Simulation summary

pristine (10$\bar{1}$0)-oriented slab of wurtzite-phase ZnO, F atom (bonded to 2 Zn of the surface) of the adsorbed product of the step WF5* → WF4* + F* (earlier: WF6 dissociates at its bond to F), coverage 0.75 per nm² / r²SCAN+rVV10 (remark: the product may have lower forms) / smallest r(F–Zn) to a substrate atom 1.90 Å / maximum F–Zn bond distance to the substrate 2.05 Å / vertical distance above the highest heavy atom of the adsorbate-free surface 1.4 Å